formula	case	functional	remark	vacuum potential energy step change from the unmodified surface, relative to the deep-slab potential [eV]
AlN(10-10), with one NH2 on each top Al and one H on each top N, after adsorbing 1.1 HCl per nm²	0.93 nm² cell	RPBE//r2SCAN+rVV10	-	0.44
restructured fluorinated (-111)-oriented monoclinic ZrO2 surface with F, after exchanging 1.5 × 10¹⁴ O atoms/cm² for 2 F apiece	1.33 nm² slab cell	HSE06//r2SCAN+rVV10	a rebuilt layer, which a real surface needn't reach	-0.53